formula & symmetry & case & functional & D(E) averaged from about 0.2 eV below to about 0.2 eV above EF [states/eV per atom] \\
\hline
Ga3 Pd7 & C2/m & (010)-oriented surface, 8.2 Å film & vdW-DF & 0.411 \\